r2SCAN meta-GGA predicts that Ti6ON (P-31c) has an intermediate principal plasma energy normalized to the largest of 0.52, a fraction of incident solar radiation absorbed by a flat surface of 45 %, a light transmittance τv of a layer of thickness 10 nm under daylight illumination of 22 %, a −ε′/ε″ (633 nm) of 0.00, an optical reflectance for 633 nm light of 55 % and a reflectance contrast between polarisations at 633 nm of 4 points.

r²SCAN+rVV10 predicts that SnBi6Sb2Se (Imm2) (remark: only rough, in a semimetal) has an intermediate principal plasma energy normalized to the largest of 0.43.

r2SCAN meta-GGA gives ReB (rhenium boride) (P-6m2) an intermediate principal plasma energy normalized to the largest of 0.78, a fraction of incident solar radiation absorbed by a flat surface of 43 %, a light transmittance τv of a layer of thickness 10 nm under daylight illumination of 25 %, a −ε′/ε″ (633 nm) of 0.19, an optical reflectance for 633 nm light of 62 % and a reflectance contrast between polarisations at 633 nm of 14 points.

r2SCAN meta-GGA predicts that Zr2SiAsSe2 (P-4m2) has an intermediate principal plasma energy normalized to the largest of 1, a fraction of incident solar radiation absorbed by a flat surface of 53 %, a light transmittance τv of a layer of thickness 10 nm under daylight illumination of 30 %, a −ε′/ε″ (633 nm) of 0.00, an optical reflectance for 633 nm light of 42 % and a reflectance contrast between polarisations at 633 nm of 1 points.